Formula & Symmetry & System & Functional & Remark & Result \\
\hline
Ta2W2S7Te & P3m1 & - & LDA & doubtful: it includes the strain energy of another functional's geometry & formation enthalpy -0.97 eV atom⁻¹ \\
yttrium hafnium titanium nitride (YHfTi2N4) & P2/m, No. 10 & - & PET-OMat-S (machine-learned potential) & - & formation enthalpy -1.72 eV atom⁻¹ \\
lithium hafnium chloride (LiHf2Cl6) & P-31m, No. 162 & at 0.5 GPa & r2SCAN & - & V/N 21.3 Å³/atom \\
intermetallic AuNi4 & Immm, No. 71 & - & PBEsol & - & V/N 11.8 Å³/atom \\
intermetallic SrPdNi4 & P-6m2, No. 187 & - & PET-OMat-S (machine-learned potential) & - & bulk modulus 109 GPa \\
C10H12O8 & P-1, No. 2 & - & r2SCAN+D3(BJ) & - & lowest zone-center optical phonon frequency (negative if imaginary) 47.90 cm^-1 \\
AlB2-type PuB2 & P6/mmm & +2% uniaxial strain along [0001] & PET-OMat-S (machine-learned potential) & not the ground state & energy relative to the unstrained structure 2.754 meV/atom; uniaxial normal stress (compression negative) 3.277 GPa \\
C6H16O14 & P-1, No. 2 & at 0.5 GPa & r2SCAN+D3(BJ) & - & electron effective mass 0.67 m₀ \\